DFT results

[r²SCAN+rVV10] a-MoO3 (4.1 OH nm⁻²), modelling the native oxide of molybdenum, bearing the surface product of O-H* + MoO2Br2 → O-MoO2Br* + HBr, reaction MoO2Br* + H2 → (MoO2Br·H2)* (with its H-H bond parted), 1.46 nm² supercell (remark: a structure isn't fully relaxed; one patch of a glass that a learned potential made; the precursor's own reaction is doubtful): H-O distance at the transition state (a bond that the reaction forms, shorter of two) = 1.28 Å, H-O distance at the transition state (a bond that the reaction forms, longer of two) = 1.33 Å, H-H distance at the transition state, for a bond that the reaction breaks = 1.03 Å, TS imaginary frequency (lower bound) = 1831 cm-1